Calculated properties

Q: What does harmonic transition-state theory on RPBE//rev-vdW-DF2 give for the reaction Ir(EtCp)(chd)* → Ir(chd)* + (EtCp)* on Ir(111) precovered with 7.4 O per nm² (1.61 nm² cell, chd: 1,3-cyclohexadiene) (remark: any barrier to entering the layer is left out; only an estimate, as no saddle converged; may be too fast, as any rise to the separated fragments isn't counted)?
A: The log10 of the reaction probability per collision from the gas (300 °C, if the layer doesn't block it) is -23.7.

Task: estimate the HSE06 ΔSCF on r2SCAN+rVV10 geometries result for an O atom (in HORu; bonded to H and Ru; accepting an H bond from O) of the adsorbed product of the step O-Ru(C5H5)* + H2O + H2O → O-Ru(OH)* + CpH + H2O (earlier: RuCp2 binds at O-H and loses Cp as CpH) on (101) surface of α-cristobalite SiO2 with a single-silanol density of 4.9 nm⁻² (at a coverage of 0.61/nm²) (remark: its lab check passed, but had no case like this; the product may have lower forms).
Answer: core-level O 1s binding energy (from the vacuum level of the adsorbate-free surface, calibrated to one measured line) 536.95 eV and core-level O 1s binding-energy shift (relative to the substrate's own line) -1.01 eV

Task: estimate the HSE06-D3(BJ)//r2SCAN+rVV10 result for the reaction I* + H* → HI(g) (recombinative desorption) at two top atoms that face each other across a trough (Ge-I and Ge-H) on Si(110) surface with all other surface sites capped by H (A = 1.25 nm² per surface cell) (remark: r2SCAN+rVV10 missed its lab check on barriers; no saddle was found).
Answer: activation barrier 2.83 eV

Task: estimate the result of a mean-field microkinetic model on optB88-vdW//rev-vdW-DF2 (worse than guessing on published processes) for the NiSi2 film grown by thermal ALD from sequential Ni(CH2CHCH2)2 and SiH2I2 exposures, in that order, on Si-terminated NiSi2(111) (doses: 10 Pa for 2 s then 100 Pa for 10 s, with 5 s purges) (remark: this model missed its lab check; growth from the precursor alone may be false; the model has no sink for the precursor's carbon, so any that stays limits growth; saturation is unsure, as dense layers rebuild the surface; no growth of NiSi2; that may be false, as this functional puts deposition too far uphill; not yet steady).
Answer: net Ni growth per cycle (100 °C) 0.034 atoms/nm² and net Si growth per cycle (100 °C) 0.00 atoms/nm²

Q: What does r2SCAN give for an O atom (bonded to 1 In and 2 Ga; 3.94 Å from the defect) at interstitial H (charge -1; as H on metal; nearest metals In at 1.9 Å, In at 2.0 Å, Ga at 3.2 Å, Ga at 3.2 Å and In at 3.5 Å) in amorphous In-Ga-O with In:Ga = 1:2 (remark: such values missed their lab check; a learned potential made the glass; usually not the lowest form at this charge; includes a lasting rearrangement of the glass)?
A: The quadrupole coupling C_Q of ¹⁷O is 5.03 MHz and the field-gradient asymmetry η is 0.12.

Q: What does PBEsol give for an isolated In adatom at a close-packed step edge of Ta(110) (remark: the same calculation in r2SCAN+rVV10 missed its lab check on barriers)?
A: The hopping barrier on the upper terrace is 0.127 eV, the hopping barrier along the step's foot is 0.244 eV, the barrier for descending the step by a hop, from its upper edge is 0.562 eV, the Ehrlich-Schwoebel barrier by a hop (descent saddle less terrace saddle) is 0.394 eV, the barrier for descending the step by exchange, from its upper edge is 0.771 eV and the Ehrlich-Schwoebel barrier by exchange (descent saddle less terrace saddle) is 0.603 eV.

Q: What does HSE06 give for Y on W's site in 2H-WS2 (P63/mmc) (with the pure elements as reservoirs) (remark: a hybrid suits this metal reservoir poorly; not checked against measurements)?
A: The formation energy with Fermi level at valence band top (charge -3) is 3.47 eV.

Task: estimate the r2SCAN with HSE06 band edges result for a Sc-for-Zr substitution in HZO (Cmmm) (remark: this method missed its lab check).
Answer: highest stable charge 1 e and lowest stable charge -1 e

Task: estimate the DD-r2SCAN result for substitutional Sn complexed with a N interstitial defect in diamond cubic silicon (μ_tot(q = +1) = 0 μB, μ_tot(q = 0) = 1 μB).
Answer: mass-weighted displacement ΔQ between the charge states (+1/0) 1.52 amu^½ Å and largest displacement of an atom between the charge states (+1/0) 0.07 Å

Q: What does PBEsol give for Rh_6 on hydroxylated monoclinic HfO2(-111), terminal OH density 2.3 nm⁻², bridging OH density 2.3 nm⁻² (lowest total energy among the structures sampled, no cluster-surface reaction) (remark: the same calculation in r2SCAN+rVV10 missed its lab check; rests on an intact structure that is metastable against reacting with the surface; a cluster reacted with the surface in this method)?
A: The energy to split into adsorbed clusters of 4 and 2 atoms is 2.49 eV and the energy to split into adsorbed clusters of 3 and 3 atoms is 4.32 eV.

Task: estimate the r2SCAN result for an O atom (bonded to 2 In and 1 Ga; to 1 In and 2 Ga without the defect; 1.61 Å from the defect) at an O vacancy with one H 6.8 Å away (charge +1; as H on metal; the missing O was bonded to 2 In, 1 Ga and 1 Zn; the metals nearest to the vacant site are Zn at 1.9 Å, In at 1.9 Å, Ga at 2.3 Å, In at 2.5 Å and In at 3.4 Å) in amorphous phase of In-Ga-Zn-O with 3:2:1 cation stoichiometry (remark: not checked against measurements; a learned potential made the glass; includes a lasting rearrangement of the glass; without the cell's charged background, about 0.2 eV higher per unit of positive charge; with the core hole its sign may differ).
Answer: initial-state O 1s binding-energy shift (relative to its element's mean in the defect-free film) -0.33 eV and initial-state O 1s binding-energy shift (relative to the same atom without the defect) 0.17 eV

Task: estimate the PBEsol result for the band of the C-H stretch of CH2 bonded to C and three Ru (the lower in wavenumber of 2 such; one mode per cell) at the reacting site after the step ZnEt* → Zn* + Et* (earlier: ZnEt2 dissociates at its bond to Et) on pristine Ru(0001) (in-plane cell area of 1.0 nm²) (remark: not checked against measurements; the product may have lower forms).
Answer: infrared intensity (per cell, field normal to the surface) 1.1 km/mol

Q: What does LC-ωPBE-D3(BJ)/SMD//B3LYP-D4 give for the reaction in which H3PO4 cleaves the Ti–N bond of TiF3-NHTi(OH)3, a model fragment of an oxidised titanium nitride surface, in an aqueous medium (1 M etchant, 3 more waters treated explicitly, bond from the metal to the incoming group forms first) (remark: this method missed its lab check; includes the metal's uptake of water; the metal may hold too few waters; forms with a further bridge, which can be much lower, were left out)?
A: The Gibbs energy of the reactant complex relative to the separated reactants (25 °C) is -84.1 kJ/mol, the Gibbs energy of the first transition state relative to the separated reactants (Ti-O forms, 25 °C) is -57.3 kJ/mol, the Gibbs energy of the intermediate relative to the separated reactants (with the bond whole and a new group other than water on the metal, 25 °C) is -113.9 kJ/mol and the Gibbs energy of the product complex relative to the separated reactants (25 °C) is -172.6 kJ/mol.

Task: estimate the r2SCAN result for an O atom (bonded to 3 In and 1 Ga at 1.83 to 2.55 Å) in amorphous In-Ga-O with In:Ga = 3:1 (pristine structure from quench run 7) (remark: such values missed their lab check; a learned potential made the glass).
Answer: quadrupole coupling C_Q of ¹⁷O 2.78 MHz and field-gradient asymmetry η 0.58

Task: estimate the r2SCAN+rVV10 result for polar orthorhombic (Pca21) ZrO2 with La on 6.25% of the cation sites and compensating vacancies on 1.56% of the O sites ((111) film at 0% biaxial strain, one quasi-random Zr30La2O63 cell, uniform polarization reversal with oxygen crossing the cation planes, through Pbcm).
Answer: volume per cation site (at the transition state) 34.02 Å³ and calculated band gap (at the transition state) 3.83 eV

Task: estimate the RPBE//r2SCAN+rVV10 result for the reaction Al* + 3 F* + 2 SiH4(g) → Al vacancy + AlH2F(g) + 2 SiH3F(g) at a top Al atom (originally bonded to 6 F) on α-AlF3(01-12), six-coordinated site (surface area of 1.92 nm² per cell) (remark: r2SCAN+rVV10 missed its lab check on which materials etch).
Answer: overall reaction energy per atom removed 4.46 eV

Task: estimate the r2SCAN on r2SCAN+rVV10 geometries result for the reaction Si-H + NH3 → Si-NH2 + H2 of one molecule with one Si-H bond in SiN:H (Si-rich, amorphous, H content 13 at.%, model Si52N56H16) (for a single site chosen for its low-energy transition state, bond length 1.48 Å, the Si under attack bound to 1 H and 3 N and the departing H to 1 Si) (remark: barely checked against measurements; the glass is a bond-switching model; other bonds change too; probably about 0.2 eV too low, to judge by coupled cluster on molecules; a higher saddle may lie on the way).
Answer: transition-state energy (relative to the free gas and the empty glass) 1.05 eV

Task: estimate the HSE06 result for a Co-for-Al substitution in α-aluminum oxide (R-3c) (charge -1, spin 3/2, about C3 symmetry, nucleus: Co with 6 O at 1.97 to 2.14 Å, part of the defect and with the most spin) (remark: not checked against measurements).
Answer: quadrupole coupling eQVzz/h of ⁵⁹Co 120 MHz and field-gradient asymmetry η 0.00

Q: What does r2SCAN give for AlSb (F-43m) (in tension along [111], other stresses relaxed) (remark: this method missed its lab check)?
A: The ideal tensile strength (first peak of the true stress) is 11.1 GPa and the ratio of the ideal strength to the Young's modulus is 0.111.

Task: estimate the r2SCAN ΔSCF result for a C-for-O substitution complexed with a La-for-Zr substitution in monoclinic zirconium dioxide (charge -1, on the O site with 4 Zr at 2.15 to 2.27 Å, atom: C with 1 O at 1.54 Å, 3 Zr at 2.10 to 2.37 Å and 1 La at 2.48 Å, part of the defect) (remark: such values missed their lab check).
Answer: initial-state part of the C 1s shift (relative to interstitial C at charge +4) -8.25 eV

Q: What does r2SCAN with half a core hole give for an O atom (neighbours Zn at 1.92 Å (which has 4 O), Zn at 1.96 Å (4 O), Zn at 2.04 Å (5 O), Zn at 2.07 Å (4 O)) in amorphous Ga-Zn oxide (Ga:Zn = 1:5) (defect-free, quenched sample 3, 1 eV broadening, energy scale calibrated to ZnO's measured peak) (remark: such values missed their lab check; a learned potential made the glass)?
A: The onset of the O K-edge absorption (where the cross-section reaches 0.25 Mb) is 531.96 eV, the centroid of the O K-edge absorption (over 528 to 548 eV) is 538.77 eV, the peak energy of the O K-edge absorption (1st of 2 peaks) is 535.3 eV and the peak energy of the O K-edge absorption (2nd of 2 peaks) is 538.8 eV.

Q: What does HSE06 give for a C-for-N substitution complexed with a Mg-for-Al substitution in wurtzite aluminum nitride (charge 0, spin 1, about Cs symmetry, nucleus: C with 3 Al at 1.95 to 2.03 Å and 1 Mg at 2.24 Å, part of the defect and with the most spin) (remark: the ground state is unsure)?
A: The isotropic ¹³C hyperfine coupling a is 19.6 MHz, the axial ¹³C hyperfine coupling b (A∥ = a + 2b) is -30.7 MHz, the net spin on the atom (in its Voronoi cell) is 1.313 electrons, the net s spin on the atom (in its PAW sphere) is 0.029 electrons and the net p spin on the atom (in its PAW sphere) is 0.677 electrons.

Q: What does PBEsol on HSE06 geometries give for a Cd-for-Si substitution in 4H-silicon carbide (P6_3mc) (4H polytype, charge +1, spin 3/2, on the hexagonal site of Si, about C3v symmetry, nucleus: Si with 4 C at 1.86 to 1.88 Å, 1.86 Å from the atom with the most spin, mean of 3 alike, the higher in isotropic coupling's size of 2 such) (remark: the isotropic part lacks core polarization)?
A: The isotropic ²⁹Si hyperfine coupling a is 4.21 MHz and the axial ²⁹Si hyperfine coupling b (A∥ = a + 2b) is -0.36 MHz.

Q: What does LDA give for a bilayer of GaSe-type GaInSe2 (Se-Ga-In-Se from the bottom) on GaSe-type GaInSe2 (Se-In-Ga-Se from the bottom) midway between AbbA BccB and AbbA CaaC stacking (stacking sequence read from the bottom up, capital letters denote anions) (remark: not checked against measurements)?
A: The energy relative to AbbA BccB stacking is 19.51 meV per unit cell and the interlayer spacing between the facing atomic planes is 3.152 Å.